Computed values

rhombohedral As2 S1 Se2 [R-3m] (-3% biaxial strain parallel to (0001)) was studied in rVV10 (remark: without LO-TO splitting), where its ω_max(Γ) equals 262 1/cm. two-layer pseudowollastonite (CaSiO3) [C2/c] (+2.4% uniaxial strain along [001]) was studied in r2SCAN+D3(BJ)-ATM, where its average high-frequency dielectric constant equals 2.718 and its direction-averaged n(0) equals 1.649. Experiment gives unstrained CaSiO3 (pseudowollastonite, C2/c) a refractive index of 1.611 (at 589 nm). Within rev-vdW-DF2, rhombohedral Al1 Cd1 In1 O4 [R3m] is found to have a volume of 12.5 Å³ per atom. Within DFT-HSE06, D022 VAl3 [I4/mmm] (+1% biaxial strain in the (110) plane, other dimensions held) (remark: without LO-TO splitting) is found to have an ω_max(Γ) of 399 1/cm. Ba2SrTe3 [P-3m1] was studied in DFT-PBEsol, where its E_form equals -1.77 eV per atom. Within DFT-r2SCAN, orthorhombic Al1 Nb1 O4 [Cmmm] (+3% axial strain along [100] at fixed cross-section) is found to have a calculated energy gap of 1.76 eV. Within DFT-PBEsol, tetragonal Ag2 Au1 In1 [I-4m2] is found to have a θD^el of 185.3 K. cubic Cu1 Rh1 Sc1 Zr1 [F-43m] was studied in DFT (LDA), where its volume equals 16.3 Å³ per atom.